According to r²SCAN, Cr diffusion in bulk Cu (remark: this method missed its lab check) has an energy of the substitutional Cr above the most stable state of Cr there of 0.00 eV and an energy of the pair of substitutional Cr and a vacancy on Cu sites above the most stable state of Cr there of 1.14 eV.